| compound | system | functional | remark | relaxation of the metal-layer spacing d_3,4 compared with the bulk crystal (first layer on the positive side of the polarization) [%] | relaxation of the metal-layer spacing d_4,5 compared with the bulk crystal (first layer on the positive side of the polarization) [%] | relaxation of the metal-layer spacing d_5,6 compared with the bulk crystal (first layer on the positive side of the polarization) [%] | relaxation of the metal-layer spacing d_6,7 compared with the bulk crystal (first layer on the positive side of the polarization) [%] |
|---|---|---|---|---|---|---|---|
| a free-standing (101) film of 8 cation layers cut from polar orthorhombic (Pca21) Hf0.5Zr0.5O2 | polar axis c, Hf and Zr in alternate planes, with 3 × (O replaced by 2 F) on each face per 37 Å² cell | r2SCAN+rVV10 | not checked against measurements; it may have no barrier to the lower form; only metastable | -3.9 | 1.1 | 4.9 | 4.0 |